First-principles data

isolated Co adatom on Mo(110) under 1.5% biaxial compressive strain by r2SCAN+rVV10 (remark: functionals disagree on its spin) → minimum adatom–Mo distance at the TS of the lowest-barrier hop 2.41 Å, adatom z coordinate at the saddle point of the easiest hop, with the clean surface's topmost atom at z = 0 1.95 Å, Bader charge at the saddle point for the most favorable hop -0.14 e, absolute value of the Hirshfeld-projected spin moment on the adatom, easiest-hop TS 2.03 μB